Calculated properties

| Crystal | Space group | System | Method | Remark | ΔE vs. ferromagnetic start [meV per Cr atom] |
|---|---|---|---|---|---|
| AgCrSe2 | R3m | no spin | LDA (VWN) | doubtful: it includes the strain energy of another functional's geometry | 387.6 |
| TaCrN$_{2}$ | P3m1 | no spin | LDA | doubtful: it includes the strain energy of another functional's geometry | -78.16 |
| NiAs-type CrTe | P6$_{3}$/mmc | no spin | PBE | doubtful | 489.7 |
| InCrO3 | Pna21 | no spin | PBE | - | 1376 |
| LaCrGe3 | P63/mmc | no spin | r2SCAN | doubtful: it includes the strain energy of another functional's geometry | 540.7 |
| spinel CdCr$_{2}$S$_{4}$ | - | no spin | LAK | doubtful: it includes the strain energy of another functional's geometry | 2591 |
| alpha-CsCrCl$_{3}$ | P6$_{3}$/mmc | spins alternating (0001) planes | LDA | doubtful: it includes the strain energy of another functional's geometry | -36.95 |
| Zr$_{2}$CrB$_{2}$ | P4/mbm | no spin | PBEsol | doubtful: it includes the strain energy of another functional's geometry | -9.31 |
| AuAlCr$_{4}$S$_{8}$ | F$\bar{4}$3m | no spin | HSE06 | doubtful: it includes the strain energy of another functional's geometry | 2261 |